- Ag$_{2}$PtZrO$_{5}$ [No. 79]: the learned potential PET-MAD, at its own relaxed structure and not DFT's MLIP-relaxed volume 13.60 Å3/atom, MLIP formation energy (MLIP-relaxed structures) -1.346 eV/atom, ΔE$_{MLIP}$ vs. competing phases (all phases MLIP-relaxed) 178 meV per atom
- LiCuTe [No. 129]: r2SCAN+rVV10 volume 18.9 Å3/atom
- Zn$_{3}$O$_{2}$(CO$_{3}$) [No. 8], no spin: r2SCAN+rVV10 volume 10.4 Å3/atom
- Mg$_{2}$Ga$_{2}$O$_{5}$ [No. 10]: r2SCAN meta-GGA volume 9.9 Å3/atom
- Ca$_{4}$As$_{6}$O$_{19}$ [No. 197]: HSEsol volume 11.0 Å3/atom
- Ta4Ge [P4/nbm]: r2SCAN meta-GGA density ρ 15.19 g/cm³, energy above the lowest-energy combination of other phases 109 meV per atom, cohesive energy per atom 7.30 eV/atom, D(E$_{F}$) 0.65 per eV per atom
- K$_{4}$GeO$_{3}$(NH$_{2}$)$_{2}$ [No. 14]: G0W0 with the Bethe-Salpeter equation (from r2SCAN) calculated G0W0+BSE optical gap 4.26 eV, lowest direct exciton energy (G0W0+BSE) 4.27 eV, calculated excitonic binding energy entering the optical bandgap 1.15 eV
- Ag$_{2}$In$_{2}$Te$_{3}$S [No. 5]: r2SCAN+rVV10 density ρ 5.79 g/cm³, energy above the lowest-energy combination of other phases 22 meV per atom, cohesive energy per atom 3.15 eV/atom
- Sr$_{2}$IrO$_{5}$ [No. 62]: r2SCAN meta-GGA spin-spiral stabilization energy relative to the most stable collinear configuration 2.3 meV per magnetic atom, twist rate of the spin spiral 177 ° per nm, real-space periodicity of the spiral magnetic order 20 angstrom, deviation from collinearity of the nearest mutually rotated spins in the spin spiral 49 degrees
- beta-MnO2 [P42/mnm]: r2SCAN meta-GGA spin-spiral stabilization energy relative to the most stable collinear configuration 2.7 meV per magnetic atom, twist rate of the spin spiral 318 ° per nm, real-space periodicity of the spiral magnetic order 11 angstrom, deviation from collinearity of the nearest mutually rotated spins in the spin spiral 89 degrees
- Sr3SnOSe4 [Pnma]: r2SCAN meta-GGA volume 27.7 Å3/atom
- NaGeRuO$_{5}$ [No. 15]: HSE06 hybrid DFT calculated minimum direct band gap 2.51 eV
- LiFeAlH$_{6}$ [No. 159], (2$\bar{1}$$\bar{1}$6) surface, no spin: r2SCAN meta-GGA E$_{surf}$ 0.77 J/m²
- CuZr$_{2}$O$_{5}$ [No. 9]: r2SCAN meta-GGA largest local moment 0.60 μB, J$_{s}$ 0.00 T, energy gain of the FM state over the most stable alternative spin configuration -60 meV per magnetic atom
- Ga$_{4}$Sb$_{2}$O$_{9}$ [No. 55], start: r²SCAN: G₀W₀@r2SCAN lowest direct r2SCAN+G0W0 bandgap 4.90 eV, smallest vertical gap minus band gap by single-shot GW on r2SCAN orbitals 0.08 eV
- PdS$_{2}$O$_{7}$ [No. 63]: vdW-DF-cx formation enthalpy -1.04 eV/atom